Computed values

H-passivated Si(001)-(2×1) with rebonded SB step edges, reaction Si3H8(g) + H* → Si2H5* + SiH4(g) (exchange with a surface group; the molecule's Si atom gives one of its own H atoms to the leaving group, and takes the surface's) at a surface Si atom that is rebonded to a step, 4.73 nm² cell; r²SCAN+rVV10; lower bound on the transition state's imaginary frequency: 102 cm-1
amorphous SiO2 with 1.4 free OH per nm², etch step (*O)3Si(OH) + HF(g) + HF(g) → (*O)2SiF(OH) + *OH + HF(g) (HF breaking the Si-O back bond, with a second HF as the proton's relay), at the Si that starts bonded to O at 1.62, O at 1.64, O at 1.64 and O at 1.66 Å, whose 1.66 Å bond breaks, 1.45 nm² cell; r²SCAN+rVV10 (remark: one patch of a glass that a learned potential made; one site of one small amorphous model; other bonds change too; the surface is metastable, as it has a lower form); lower bound on the transition state's imaginary frequency: 627 cm-1